Computed values

Compound; Case; Functional; Remark; Result
p(2×2) asymmetric-dimer phase of bare Si(100); "gain peak (mostly the rock of CH3 bonded to N; the higher in wavenumber of 2 such) in the infrared difference spectrum (after less before, reacting groups only, field normal to the surface, 20 cm-1 line width) of the step SiMe3(NMe2) → SiMe3* + NMe2*, 1.2 nm² cell"; r2SCAN+rVV10; the product may have lower forms; harmonic frequency 1293 cm-1
gaseous MoCpMe(CO)⁻; doublet, anion of: carbonyl(cyclopentadienyl)(methyl)molybdenum; ωB97M-V//ωB97X-D3(BJ); -; E_elec(S = 3/2) − E_elec(S = 1/2) 0.31 eV
amorphous SiO2 surface with OH at an areal density of 4.1 nm⁻²; "F atom (bonded to B; one of 2 alike) of intact adsorbed BF3, coverage 0.69 per nm²"; r2SCAN ΔSCF on r2SCAN+rVV10 geometries; "its lab check passed, but had no case like this; one small patch, and a learned potential made the glass; the surface is metastable, as it has a lower form; at best metastable, as a reacted form is lower"; F 1s binding energy (referenced to the vacuum level of the adsorbate-free surface, calibrated to one measured line) 692.26 eV
oxygen vacancy (V_O) in the vicinity of the Al2O3/Ge(001) interface; 0.4 Å into the amorphous Al2O3 from interface 1, the upper (001) face of Ge against Al2O3, total charge 0, reaction: among the atoms of the O vacancy + H2, a step that breaks Ge-H, Ge-H and Al-O and forms Ge-H, Ge-H, Ge-O, O-Al, Al-O and Al-H; HSE06; "one path at one site in one model; a more direct path may be much lower; not checked against measurements"; "energy barrier from the initial state to the transition state 1.33 eV; reverse barrier 0.77 eV"
gaseous RuI(CO)4; name: tetracarbonyliodoruthenium; ωB97X-D3(BJ); -; "net Hirshfeld charge on the Ru atom 0.23 e; net Hirshfeld charge on the I atom -0.24 e; lowest net charge of one carbonyl ligand from Hirshfeld population analysis -0.03 e; most positive stockholder (Hirshfeld) charge on a single carbon monoxide ligand 0.02 e; unpaired spin population on ruthenium from Hirshfeld analysis 0.59; unpaired spin population on iodine from Hirshfeld analysis 0.11"
AlCl3 adsorbed on fluorinated monoclinic ZrO2(-111), with 18.0 F per nm²; coverage 0.75 per nm², intact; RPA+rSE@PBEsol//r2SCAN+rVV10; "not checked against measurements; counts from the monomer, though the vapour can be largely dimers; the surface is metastable, as it has a lower form; a bond of the surface opens"; binding energy to the surface (negative if bound) -1.40 eV
monolayer GaSe-type AlTe on a polar monolayer of α-In2Se3; 1×1 on 1×1 cells, the polar layer strained to fit, as the polar layer's dipole switches from away from GaSe-type AlTe to toward it; HSE06 on r2SCAN+rVV10 geometries; not checked against measurements; change in the mean electrostatic potential at GaSe-type AlTe's atoms relative to the polar layer's 1.233 V
the reaction BC* → B* + C* on Ni-terminated δ-Ni2Si(100) (axes b < a < c); -; r2SCAN+rVV10//rev-vdW-DF2; not checked against measurements; surface reaction energy ΔE, each adsorbate in its own cell 0.56 eV
Sc/Nb co-substituted Hf0.5Zr0.5O2 (monoclinic, P21/c) with cation fractions of 12.5% and 12.5%, respectively; stress-free, one quasi-random Hf12Zr12Sc4Nb4O64 cell; r2SCAN+rVV10; -; "monoclinic β angle 99.2 °; cell volume per cation 34.12 Å3"
amorphous 2:1:1 indium-gallium-zinc oxide; "Ga atom (with a share of the trapped electrons; neighbours O at 1.86, 1.93 and 1.97 Å; nearest metal In at 2.76 Å; 3.13 Å from the defect) at interstitial H (charge -1; as a hydroxyl; nearest metals Zn at 2.5 Å, Ga at 2.8 Å, In at 2.8 Å, In at 3.0 Å and In at 3.0 Å)"; LAK ΔSCF on r2SCAN geometries; "not checked against measurements; a learned potential made the glass; it may ionize in a larger cell; metals trap two of the electrons, and in HSE06 such forms are almost never as stable as charge +1; without the cell's charged background, about 0.2 eV higher per unit of positive charge"; E_B(Ga 2p) − ⟨E_B(Ga 2p, defect-free film)⟩ -0.53 eV
low-density amorphous InGaZnO4 (4.75 g/cm³); "H atom (neighbours Ga at 1.56 Å (which has 3 O); nearest O at 2.65 and 2.67 Å) at an O vacancy holding two H (charge 0; as two H on metals; the missing O was bonded to 1 Ga and 2 Zn; nearest metals Ga at 1.8 Å, Zn at 2.0 Å, Zn at 2.8 Å, In at 2.9 Å and Ga at 3.7 Å)"; r2SCAN; "such values missed their lab check, which had only other elements; a learned potential made the glass"; "²H NMR quadrupolar coupling parameter C_Q 0.074 MHz; asymmetry η_Q of the quadrupole coupling tensor 0.02"
Zn substituting for Al at the Σ3 (112)[1-10] symmetric tilt grain boundary in RuAl with the CsCl structure; substituting on the most open Al site, one solute atom per 0.87 nm²; r2SCAN; "not checked against measurements; the host has moments that may be an artifact"; solute segregation energy, referenced to a substitutional site in bulk RuAl (negative values favour segregation) -0.15 eV
gas-phase dissociative ionization e⁻ + AsCl2(OEt) → AsCl2⁺ + OEt + 2 e⁻; -; ωB97M-V//ωB97X-D3(BJ); "not checked against measurements; a structure keeps a stray imaginary mode"; thermochemical reaction threshold ΔE(0 K) 11.73 eV
a shorted capacitor of polar (Pca21) Hf0.5Zr0.5O2 (111) between Ru(0001) electrodes; 6 cation planes thick, ordered alloy, hcp Ru strained to fit the film, abrupt single-domain model, polarization counted from cubic fluorite, with 1/2 O removed for each outermost cation at its top interface, polarized toward the top interface; r2SCAN+rVV10; not checked against measurements; internal electric field along the film normal (positive along the polarization) -1.1 MV/cm
gaseous Nb(SH)2⁺; triplet, cation of: bis(sulfanyl)niobium; ωB97X-D3(BJ); -; "central atom–ligand distance d(Nb–S) 2.257 angstrom; S-Nb-S bond angle 105 °"
I-transfer step from adsorbed SiH2I to the Cu(111) surface, SiH2I* → SiH2* + I*; -; RPBE//rev-vdW-DF2; -; activation energy from the adsorbed reactant 0.01 eV
w-AlN; Zn(i) diffusion, path: the lowest for long-range travel within one plane, charge +2; PBEsol; "a rival form or path lies close; not checked against measurements"; "volume of migration, defined as +∂E_m/∂p 3.0 Å3; strain derivative of the migration barrier for biaxial strain in the (001) plane (tensile positive) 53 meV/%; smallest signed change in migration barrier per unit tensile strain over all orientations, uniaxial stress along [100] 16 meV/%; upper limit over orientations of the slope of hopping barrier versus tensile strain, uniaxial loading along [100] 23 meV/%"
bond-breaking step that turns adsorbed CH2NH2 into adsorbed CH2NH plus hydrogen adatom on Al/Ir-terminated IrAl(110); -; rev-vdW-DF2; this method missed its lab check; activation energy from the adsorbed reactant 0.97 eV
amorphous 2:1:2 indium-gallium-zinc oxide; "In atom (bonded to 6 O; to 5 O without the defect; 2.70 Å from the defect) at interstitial H (charge +1; as a hydroxyl; nearest metals Zn at 2.5 Å, Zn at 2.5 Å, Zn at 2.5 Å, In at 2.6 Å and In at 2.7 Å)"; LAK on r2SCAN geometries; "such values missed their lab check, which had only other elements; a learned potential made the glass; the structure isn't a minimum in HSE06"; C_Q(¹¹⁵In) 200 MHz
gaseous Ga(iPr); name: isopropylgallium; ωB97M-V without VV10//ωB97X-D3(BJ); -; permanent dipole moment (PDM) 0.56 D
bond-breaking step that turns adsorbed Al(CH3)2Cl2 into adsorbed Al(CH3)2Cl plus chlorine adatom on Al/Co-terminated CoAl(110); -; harmonic transition-state theory on r2SCAN+rVV10//rev-vdW-DF2; "the same calculation in rev-vdW-DF2 missed its lab check on barriers; the slab's lower magnetic state isn't used"; log10 of the site-normalized backward rate constant in s⁻¹ at unit coverages, 300 °C 11.3
amorphous indium-gallium oxide (1:2 In:Ga); "O atom (bonded to 1 In and 2 Ga; 3.25 Å from the defect) at interstitial H (charge -1; as a hydroxyl; nearest metals In at 2.6 Å, In at 2.7 Å, Ga at 2.9 Å, Ga at 3.0 Å and Ga at 3.2 Å)"; r2SCAN; "not checked against measurements; a learned potential made the glass; metals trap two of the electrons, and in HSE06 such forms are almost never as stable as charge +1; includes a lasting rearrangement of the glass; without the cell's charged background, about 0.2 eV higher per unit of positive charge; with the core hole its sign may differ"; "initial-state O 1s core-level binding energy shift relative to the O average in the defect-free film -0.13 eV; initial-state ΔBE(O 1s) vs. the same atom without the defect 0.53 eV"
amorphous indium-gallium oxide (3:1 In:Ga); "In atom (bonded to 6 O; 3.19 Å from the defect) at interstitial H (charge -1; as a hydroxyl; nearest metals In at 2.6 Å, In at 2.6 Å, In at 3.2 Å, Ga at 3.2 Å and In at 3.3 Å)"; HSE06 on r2SCAN geometries; "such values missed their lab check, which had only other elements; a learned potential made the glass; it may ionize in a larger cell; metals trap two of the electrons, and in HSE06 such forms are almost never as stable as charge +1"; C_Q(¹¹⁵In) -195 MHz
Cl-terminated Si0.5Ge0.5(100)-(2×1) (one Cl per dimer atom); reaction Cl* + SiH2Cl2 → H* + SiHCl3, 1.22 nm² cell; r2SCAN+rVV10; "not checked against measurements; one random arrangement of the alloy"; "adsorbed-product state energy with respect to the isolated reactants -0.62 eV; reaction energy from the separated reactants to the separated products -0.32 eV; energy cost of desorbing the volatile by-product 0.30 eV"
α-La; r2SCAN structure; r2SCAN; "the structure isn't fully relaxed; the lattice has imaginary phonons at 295 K in one or more functionals"; average Fermi velocity 3.94 ×10⁵ m/s
migration of the aluminum vacancy along the Σ3 (111)/[1-10] symmetrical tilt boundary in NiAl with the CsCl structure; -; r2SCAN; not checked against measurements; "migration barrier E_m, [1-10] direction 1.69 eV; migration barrier E_m, [11-2] direction 1.69 eV; lowest-direction migration energy relative to bulk -0.30 eV; migration barrier in the easiest direction minus the bulk's, plus the segregation energy -0.51 eV"
gaseous HNSi; name: iminosilylene; binary-encounter-Bethe (BEB) theory on Hartree-Fock orbitals with an ωB97M-V threshold; not checked against measurements; "electron-impact total ionization cross section (TICS) at 12 eV 0.478 Å²; electron-impact total ionization cross section (TICS) at 15 eV 1.58 Å²; electron-impact total ionization cross section (TICS) at 20 eV 3.01 Å²; electron-impact total ionization cross section (TICS) at 30 eV 4.72 Å²; electron-impact total ionization cross section (TICS) at 50 eV 5.85 Å²; electron-impact total ionization cross section (TICS) at 70 eV 5.93 Å²"
polar orthorhombic (Pca21) ZrO2 with Ga on 3.12% of the cation sites and Ta on 3.12% of the cation sites; stress-free, one quasi-random Zr30GaTaO64 cell; HSE06; not checked against measurements; theoretical band gap (counting any defect levels) 5.30 eV
gaseous HOCO2; -; ωB97M-V//ωB97X-D3(BJ); "not checked against measurements; a structure keeps a stray imaginary mode"; ionization energy (adiabatic, cation rearranged) 11.32 eV
transition state of the gas-phase abstraction Ni(dmap)2 + H → Ni(CH3N(CH3)CH2C(CH3)O)(dmap) + H2; "doublet path; dmap: 1-dimethylamino-2-propoxide"; ωB97X-D3(BJ); -; "unsigned imaginary frequency ν_i 414 cm-1; net charge of the first reactant fragment from Hirshfeld population analysis 0.03 e; spin density summed over the first reactant's atoms 0.27"
MgO in the rock-salt structure; (111) film at -1% biaxial strain, space group R-3m; PBEsol; not checked against measurements; "lowest Γ-point optical phonon frequency (16-atom cell, no LO-TO splitting) 281 cm-1; highest optical phonon frequency at q = 0 (16-atom cell, no non-analytical correction) 571 cm-1"
bare anatase TiO2(101); "N atom (in C2H6N; bonded to 2 C, and to Ti of the surface) of the adsorbed product of the step SiMe3(NMe2) → SiMe3* + NMe2*, coverage 0.86 per nm²"; r2SCAN ΔSCF on r2SCAN+rVV10 geometries; "its lab check passed, but had no case like this; the product may have lower forms"; N 1s binding energy (referenced to the vacuum level of the adsorbate-free surface, calibrated to one measured line) 403.06 eV